scalar-relativistic r²SCAN predicts that an isolated neutral Ag–Te atom pair (sign convention: + for a positive Te end, state: lowest found) has a net electric dipole at a pair distance of 0.35 Å of -0.43 D, a net electric dipole at a pair distance of 0.4 Å of -0.61 D, a net electric dipole at a pair distance of 0.45 Å of -2.96 D, a net electric dipole at a pair distance of 0.5 Å of -3.21 D, a net electric dipole at a pair distance of 0.6 Å of 1.23 D and a net electric dipole at a pair distance of 0.7 Å of 1.05 D.